Simulation summary

| compound | symmetry | system | theory | remark | result |
|---|---|---|---|---|---|
| Tl3NbO4 | Imm2, orthorhombic | Hg replacing Tl (Hg_Tl) (3-fold site), 1 in 12 | r²SCAN | - | cell spin magnetic moment 1 Bohr magnetons; largest atomic spin magnetic moment 0.186 Bohr magnetons |
| Ta2MoO6 | P42/mnm, tetragonal | (001) surface plane, 17.0 Å film | vdW-DF-cx | doubtful: it includes the strain energy of another functional's geometry | γ_surf 2.52 J m-2 |